[DFT (PBE)] icosahedral boron arsenide (B6As), Ge at the B position (next to 6 B), 1 out of 24: substitution energy = 3.02 eV
[DFT (PBE)] (010)-oriented Al5Ni3Fe2 surface (space group #12), slab thickness = 7.9 Å (remark: doubtful): work function = 4.92 eV
[DFT (PBEsol)] In2PSb, (11-20) film, about 9 Å thick ({110} on the underlying cubic axes), with Bi for the outermost Sb: ionization energy = 4.62 eV
[DFT-LDA] (110)-oriented MoNb surface (space group #141), slab thickness = 4.5 Å: work function = 4.59 eV
[DFT (PBEsol)] Fe3MoLi4P4 (space group #38), neutral Li vacancy (next to 4 Fe and 5 P), supercell size: 24 atoms: density of states within about 0.4 eV of the Fermi level = 0.569 states/eV per atom, spin polarisation near the Fermi level = -33.63 %, net spin moment of the cell = 6.264 μB, largest spin moment on one atom = 1.444 μB
[HSE06@PBE] (110)-oriented θ-Al2O3 surface, slab thickness = 8.6 Å: electron affinity = 2.87 eV; vs expt.: Al2O3 (phase not stated): electron affinity 1.92 eV
[DFT (r2SCAN)] InSb3Se3Te3, sheet (remark: doubtful): electron affinity = 4.77 eV
[revPBE] AuSb2 (space group #205): density of states within about 0.4 eV of the Fermi level = 0.431 states/eV per atom
[rev-vdW-DF2] MnCdCl4 (space group #10): largest spin moment on one atom = 4.436 μB
[DFT (PBEsol)] zinc-blende AlAs, neutral As on the Al site, supercell of 32 atoms, under aluminum-rich conditions: formation energy = 3.10 eV
[r²SCAN+D3(BJ)-ATM] Be4CdS3Se2 (space group #160), neutral Be on the S site (site 1 of 3), vs. pure elements, 40 atoms/cell: formation energy = 7.35 eV
[optB88-vdW] ordered In0.5Ga0.5Te (space group #166), Pd at the In position, 1 out of 7 (remark: doubtful: it includes the strain energy of another functional's geometry): substitution energy = 0.20 eV
[optB88-vdW] (0001)-oriented Cd3Sc surface (space group #194), slab thickness = 7.4 Å: work function = 3.70 eV
[DFT-LDA] (110)-oriented thortveitite-type Y2Si2O7 surface, slab thickness = 10.7 Å: electron affinity = 2.22 eV
[DFT (PBEsol)] Ga2InP2As (space group #156), Ge at the P position (next to 3 Ga and 1 In), 1 out of 8: calculated widest gap near the Fermi level = 0.541 eV, calculated gap between filled and empty levels = 0.000 eV
[DFT (PBE)] (010)-oriented LuYLa2O6 surface (space group #8), slab thickness = 7.6 Å: calculated band gap = 2.80 eV
[HSE06@PBE] InGaS2 (space group P63mc), sheet, 1 layer (remark: doubtful): electron affinity = 4.22 eV
[DFT (PBEsol)] PbCd (space group #166): density of states within about 0.2 eV of the Fermi level = 0.433 states/eV per atom
[RPBE] PtTeSe, two-dimensional (2D) nanosheet (remark: doubtful): ionization energy = 4.74 eV
[revTPSS] β-AlCo: density of states within about 0.4 eV of the Fermi level = 0.390 states/eV per atom
[DFT (PBEsol)] Ga2Sr (space group #191), neutral Ga vacancy, supercell size: 24 atoms: density of states within about 0.4 eV of the Fermi level = 0.466 states/eV per atom
[PBE+D3(BJ)] Bi3SbSe3Te3 (space group #1), Sn at the Bi position (site 1 of 3), 1 out of 9: substitution energy = 0.12 eV
[PET-OMat-S (machine-learned potential)] (11-20)-oriented ZnGdSi surface (space group #187), slab thickness = 8.2 Å: surface energy = 1.30 J/m²
[MACE-MPA-0 (machine-learned potential)] AuSrSi3 (space group #107): formation energy = -0.37 eV per atom
[hybrid DFT (HSE06)] (010)-oriented CoIn2Na3O6 surface (space group #12), slab thickness = 4.7 Å: calculated smallest direct gap = 2.593 eV
[rev-vdW-DF2] TiMnS2Br2 (space group #25), two-dimensional (2D) nanosheet, 2-layer-thick film: mean distance to the nearest neighbour = 2.462 Å, height between the outermost atoms = 13.14 Å, mean spacing of the layers = 7.688 Å
[DFT (PBEsol)] Al8TaTi3 (space group #8), neutral H interstitial, supercell size: 24 atoms: largest shift of a host atom = 0.069 Å
[DFT (PBEsol)] NbMoSe4, sheet: work function = 5.54 eV
[DFT (r2SCAN)] Hf2ZrSnO8 (space group I-42m) (remark: doubtful: it includes the strain energy of another functional's geometry): formation energy = -3.25 eV per atom
[MACE-MPA-0 (machine-learned potential)] Si3Ge3N8 (space group R3), neutral N vacancy (next to 3 Ge), 28-atom cell, from the pure elements: formation energy = 1.68 eV
[DFT (PBEsol)] WS2, vanadium at the W position in a sheet, doped with 8.33% vanadium, biaxially strained in-plane by +0.5%: height between the outermost atoms = 3.123 Å, mean distance from the doped site to its 6 nearest neighbours = 2.349 Å, change in area per atom = 0.000 %
[DFT (r2SCAN)] Sn8AuPd (space group #5), Bi at the Sn position (site 1 of 2), 1 out of 24 (remark: doubtful: it includes the strain energy of another functional's geometry): substitution energy = 0.18 eV